Calculated properties

Calculations on an O vacancy near the SiO2/4H-SiC(11-20) interface (d = 4.9 Å from interface 1 into a-SiO2, local coordination 2 × Si) with TASK (remark: one site in one model; a metastable level in HSE06; the same calculation in HSE06 missed its lab check) yield a transition level above valence band of 4H-SiC (+1/0) of 0.02 eV.
Calculations on a near-interface hydrogen interstitial in Al2O3/4H-SiC(0001) (3.7 Å into the amorphous Al2O3 from interface 1, the Si face, (0001), of 4H-SiC against Al2O3, bonded to 1 O at charge +1, bonded to 2 Al at charge -1) with r2SCAN meta-GGA (remark: one site in one model; its depth differs with its charge; the same calculation in HSE06 missed its lab check) yield a transition level above valence band of 4H-SiC (+1/-1) of 1.76 eV.